- ordered Mg0.2Cd0.4Hg0.4Se in #119: MACE-MPA-0 (machine-learned potential) compression modulus 39 GPa
- NbNiAl2 in #123: BLYP (remark: doubtful: it includes the strain energy of another functional's geometry) ΔH_f -0.48 eV atom⁻¹